{"formula": "Na2PtO3", "sg": "No. 12", "xc": "r2SCAN", "net spin moment [μ_B/atom]": 0.0}
{"formula": "NaGeO(PO4)", "sg": "Pna21", "xc": "r2SCAN", "optical dielectric constant calculated with r2SCAN": 2.70}
{"formula": "inverse spinel nickel indium sulfide", "sg": "No. 74", "xc": "PBE", "heat of formation [eV atom⁻¹]": -0.5}
{"formula": "LiGdPb", "sg": "No. 186", "xc": "r2SCAN", "bulk modulus [GPa]": 51}
{"formula": "WF3", "sg": "P63/mcm", "case": "no spin", "xc": "r2SCAN+rVV10", "heat of formation [eV atom⁻¹]": -1.7}
{"formula": "BaCuF4", "sg": "R-3", "xc": "PBE", "net spin moment [μ_B/atom]": 0.2}
{"formula": "KMoReO6", "sg": "P4/mmm", "case": "no spin", "xc": "r2SCAN", "heat of formation [eV atom⁻¹]": -2.0}
{"formula": "LiBiO2", "sg": "No. 99", "xc": "optB86b-vdW", "heat of formation [eV atom⁻¹]": -1.5}
{"formula": "EuZrNbB6", "sg": "No. 183", "xc": "r2SCAN", "net spin moment [μ_B/atom]": 0.0}
{"formula": "CsReON2", "sg": "Pbcm", "xc": "r2SCAN", "calculated minimum direct band gap [eV]": 2.52}
{"formula": "Na3Au3Sb2", "sg": "No. 166", "xc": "r2SCAN", "heat of formation [eV atom⁻¹]": -0.4}
{"formula": "Rb2UHfSe6", "sg": "No. 225", "xc": "r2SCAN+rVV10", "net spin moment [μ_B/atom]": 0.0}
{"formula": "LiIrSn4", "sg": "No. 97", "xc": "PBE", "ρ [g cm⁻³]": 8.95, "energy above the convex hull of competing phases [meV/atom]": 120, "crystal binding energy relative to isolated atoms [eV atom⁻¹]": 3.78, "DOS at the Fermi level [per eV per atom]": 0.47}
{"formula": "Ni2ScRuO6", "sg": "No. 146", "xc": "r2SCAN+U", "remark": "the magnetic order is undecided", "largest site-resolved magnetic moment [μ_B]": 1.62}
{"formula": "Cu2MgO4", "sg": "No. 227", "case": "compare: mixture", "xc": "RPBE against the same mixture", "ΔE_RPBE vs. competing-phase mixture [meV/atom]": 108}
{"formula": "nickel orthotellurate", "sg": "No. 146", "xc": "r2SCAN+U", "rigidity modulus [GPa]": 86, "Young's modulus (Y) [GPa]": 224}